Computed values

| compound | system | functional | remark | NQCC C_Q for Ga-71 [MHz] |
|---|---|---|---|---|
| low-density non-crystalline InGaZnO4 (mass density 5.24 g/cm³) | Ga atom (bonded to 4 O; 2.83 Å from the defect) at interstitial H (charge -1; as H on metal; nearest metals Zn at 1.8 Å, In at 1.9 Å, In at 2.8 Å, Ga at 2.8 Å and In at 3.1 Å) | HSE06 on r²SCAN geometries | such values missed their lab check; a learned potential made the glass; usually not the lowest form at this charge | 16.9 |